PbSn3SeS3 (space group Amm2, orthorhombic) | DFT (r2SCAN) (remark: doubtful: the cell and its end members may not have kept one structure) | energy of mixing ΔE_mix (reference states: PbSn3Se4 and PbSn3S4, both in space group Cmmm) -2.514 meV/atom
PbSn3Se2S2 (space group Cmmm, orthorhombic) | WC (remark: doubtful: the cell and its end members may not have kept one structure) | energy of mixing ΔE_mix (reference states: PbSn3Se4 and PbSn3S4, both in space group Cmmm) 18.27 meV/atom
PbSn3Se3S (space group Amm2) | hybrid DFT (HSE06) (remark: doubtful: it includes the strain energy of another functional's geometry) | energy of mixing ΔE_mix (reference states: PbSn3Se4 and PbSn3S4, both in space group Cmmm) -7.100 meV/atom